Calculated properties

Compound, Space group, Case, Functional, Remark, Result
Si-substituted perovskite BaTiO3 (1 Si on Ti sites per 8 formula units), -, "stress-free, space group Cm, pseudocubic axes a ≤ b ≤ c, single domain at 0 K and fixed strain", r2SCAN+rVV10 with PBEsol's Born charges and ε∞, "this method missed its lab check; functionals give different space groups; the cell is polar, so this may be a frozen ferroelectric's response", average static dielectric constant 97.3; static dielectric constant along a 135; zero-frequency dielectric constant for E ∥ b 135; zero-frequency relative permittivity for E ∥ c 21.4
V_Ge near the fully strained Si0.5Ge0.5/Si(001) heterointerface, -, "3.5 Å from interface 1 on the Si0.5Ge0.5 side, at a site with 2 Ge and 2 Si nearest neighbours", DFT-HSE06, one site in one model; this method missed its lab check, "a_iso (73Ge, atom with the most spin, q = -1) -173.0 MHz"
gas-phase formation of Si(CH3)3(OCHO) and CH4 from Si(CH3)4 and HCOOH by protonolysis, -, -, transition-state theory with Eckart tunneling on CCSD(T)//ωB97X-D3(BJ), the same calculation in ωB97M-V missed its lab check on rates, log₁₀ of the rate coefficient in cm³ molecule⁻¹ s⁻¹ at 100 °C in the high-pressure limit -39.2; log₁₀ of the rate coefficient in cm³ molecule⁻¹ s⁻¹ at 200 °C in the high-pressure limit -34.0; log₁₀ of the rate coefficient in cm³ molecule⁻¹ s⁻¹ at 300 °C in the high-pressure limit -30.6; log₁₀ of the rate coefficient in cm³ molecule⁻¹ s⁻¹ at 400 °C in the high-pressure limit -28.1
4H-SiC, No. 186, "chromium at the silicon position, 4H polytype, charge -2, spin 2, on the quasi-cubic site of Si, about C3v symmetry, nucleus: Cr with 4 C at 2.05 to 2.07 Å, part of the defect and with the most spin", r2SCAN on HSE06 geometries, "transition-metal guests' couplings missed their lab check; the orbital term is left out, and may be large; in a test radical the isotropic part was over 25% off the all-electron value", isotropic ⁵³Cr hyperfine coupling constant 8.37 MHz; axial part (A∥ − A_iso)/2 of the ⁵³Cr hyperfine tensor 4.56 MHz
"NH2/OH/NH-terminated amorphous Si2N2O (1.7, 3.4 and 3.4 groups/nm², respectively)", -, "Ge2H6 adsorbed, 1.18 nm² supercell", transition-state theory on optB88-vdW//r2SCAN+rVV10, not checked against measurements; one patch of a glass that a learned potential made; the slab has a lower form, Arrhenius activation energy of molecular desorption at 250 °C 0.46 eV; log10 of the molecular desorption rate constant in s⁻¹ at 150 °C 10.4; log10 of the molecular desorption rate constant in s⁻¹ at 250 °C 11.5; log10 of the molecular desorption rate constant in s⁻¹ at 350 °C 12.2; log10 of the molecular desorption rate constant in s⁻¹ at 450 °C 12.7
electron-impact cracking of AsH2Br gas to AsH2⁺ + Br + 2e⁻, -, -, PBE0-D3(BJ)//ωB97X-D3(BJ), not checked against measurements, reaction threshold energy from thermochemistry at 0 K 12.13 eV
gas-phase dissociation Hf(MeCp)2⁻ → Hf(MeCp)⁻ + MeCp, -, -, ωB97M-V//ωB97X-D3(BJ), not checked against measurements; a ground state's spin is unsure; more diffuse functions might bind the anion more, dissociation energy (T = 0 K) 4.34 eV
the reaction CH3CHCHC* → CH3CCHC* + H* on Al-terminated θ-CuAl2(001), -, -, r2SCAN+rVV10//rev-vdW-DF2, the same calculation in rev-vdW-DF2 missed its lab check, activation barrier relative to the adsorbed reactant 1.33 eV
polar orthorhombic Hf0.5Zr0.5O2 with Ge substituting for 6.25% of the cations, -, "film orientation (111), +1% biaxial strain, single quasi-random Hf15Zr15Ge2O64 supercell, lowest unconstrained path located for switching 32 formula units", HSE06 on r2SCAN+rVV10 geometries, not checked against measurements; the saddle is unconfirmed, energy barrier for polarization reversal 12.3 meV per formula unit
Si-terminated C54 TiSi2(111) slab with Sn substituted at one Si site 3.1 Å below the surface, -, lattice constants ordered a < b < c, RPBE on rescaled rev-vdW-DF2 geometries, the same calculation in rev-vdW-DF2 missed its lab check on pure metals; the clean surface is partly reconstructed, "energy to substitute tin for silicon, with solid α-tin and solid silicon as reservoirs 1.35 eV; segregation energy ΔE_seg referenced to a like site 4.4 Å beneath the surface (negative values favour this site) -0.08 eV"
a (111) superlattice of rock-salt MgO and BeO, -, "4 and 2 cation planes in turn, stress-free, space group Cm, pseudocubic axes a ≤ b ≤ c", DFT (LDA), the same calculation in r2SCAN+rVV10 missed its lab check; the rock-salt cell is partly reconstructed; functionals give different space groups, polar soft-mode frequency ωSM along a 60 1/cm; frequency of the soft mode polarized along b 60 1/cm; soft-mode wavenumber along c 207 1/cm; fractional soft-mode contribution to ε_ion along a 0.12; proportion of the ionic dielectric response along b arising from the soft phonon 0.14; soft-mode dielectric strength normalised to the sum over all polar phonons (E ∥ c) 0.18
TaSi2, No. 180, "molybdenum at the silicon position, chemical-potential range limited by precipitation of the pure elements or by vacancies forming spontaneously, without other compounds as competing phases", optB86b-vdW on r2SCAN geometries, not checked against measurements, "Mo impurity formation energy in the Ta-rich limit, referenced to bulk Mo 1.54 eV; Mo impurity formation energy in the Si-rich limit, referenced to bulk Mo 2.22 eV"
"B-doped layered hexagonal AlN (16.7% of cation sites, layers held flat)", -, "epitaxially strained to the (0001) plane of the wurtzite phase at 0% biaxial strain, single Al40B8N48 SQS", r2SCAN+rVV10, -, "V/N_cation 18.89 Å^3; c/a 1.587; in-plane film stress, averaged over the two in-plane directions (tensile > 0) -16.1 GPa"
"fragmentation of Cu(111)-bound BN(C(CH3)(NCH3))(CH3) into adsorbed atomic boron and adsorbed N,N'-dimethylacetamidinate (Me-amd)", -, "Me-amd: N,N'-dimethylacetamidinate", rev-vdW-DF2, this method missed its lab check, activation barrier relative to the adsorbed reactant 2.12 eV
gas-phase dissociative ionization e⁻ + GeMe2(CF3) → GeMe(CF3)⁺ + CH3 + 2 e⁻, -, -, r2SCAN-D4//ωB97X-D3(BJ), not checked against measurements, reaction threshold energy from thermochemistry at 0 K 10.72 eV
the gas-phase dissociative electron attachment e⁻ + SiHFI2 → SiHI2⁻ + F, -, -, r2SCAN-D4//ωB97X-D3(BJ), not checked against measurements, reaction threshold energy from thermochemistry at 0 K 3.55 eV